HSE06@PBE gives α-Ga2O3 (space group R-3c) (+2% uniaxial strain along [0001], other dimensions held) a theoretical band gap of 4.18 eV. As measured, unstrained Ga2O3 (α, corundum, R-3c) has a band gap of 5.1 eV.
MACE-MPA-0 (machine-learned potential) gives VIr3 (space group Pm-3m) an enthalpy of formation of -0.47 eV/atom.
DFT-LDA predicts that the titanium niobium nitride TiNbN2 (space group P4/mmm) has an enthalpy of formation of -1.76 eV/atom.
PBE+D3(BJ) gives SnPtS4 (space group P-3m1) (+2% biaxial strain in the (0001) plane, other dimensions held) (remark: doubtful) a hole conductivity effective mass (directional harmonic mean) of 1.472 mₑ.
SevenNet-0 (machine-learned potential) gives the lithium copper fluoride Li3CuF6 (space group R-3) an enthalpy of formation of -2.31 eV/atom.
GFN1-xTB (tight binding) gives BN (space group P-6m2) (+1% uniaxial strain along [11-20]) a lowest zone-center optical phonon frequency (negative if imaginary) of 11.39 cm⁻¹.
PBE+U predicts that CaNiSi2O6 (space group C2/c) (+1% uniaxial strain along [001]) has a magnetic moment per atom of 0.20 μ_B/atom.
DFT-LDA gives the magnesium mercury telluride Mg6HgTe7 (space group R3m) an average volume per atom of 33.0 Å³ per atom.
GGA-PBE predicts that the titanium tantalum hafnium silicide Ti2TaHfSi4 (space group Pmmm) ((001)-plane biaxial strain: +2%, cell clamped out of plane) has an electronic density of states near the Fermi level (within about 0.2 eV) of 0.596 states/eV per atom, a strain energy Es of 10.13 meV atom⁻¹ and a mean biaxial stress (tension positive) of 5.005 GPa.
GFN1-xTB (tight binding) predicts that a free-standing 2D crystal of tungsten molybdenum sulfide W3MoS8 (εyy = +2%, other strain components zero, y in-plane and ⊥ shortest lattice vector) has a strain energy Es of 3.877 meV atom⁻¹ and a uniaxial stress (tension positive) of 2.018 N/m.
GGA-PBE gives intermetallic NbW (space group Cmmm) a density of 13.58 g/cm3, a mean nearest-neighbour distance of 2.799 Å, a lattice constant a of 3.229 Å, a b lattice parameter of 4.573 Å, a unit cell dimension c of 4.586 Å and an average distance from the Nb site to its 8 nearest neighbors of 2.801 Å.
GGA-PBEsol gives NiSi (space group P4/mmm) an electronic density of states near the Fermi level (within about 0.2 eV) of 0.413 states/eV per atom.